Computed values

In1 Mg1 Rh2 (#123) by optB88-vdW → electronic density of states near the Fermi level (within about 0.4 eV) 0.359 states/eV per atom
Cu2 Ga1 La2 (#12) by EV93 → electronic density of states near the Fermi level (within about 0.4 eV) 0.881 states/eV per atom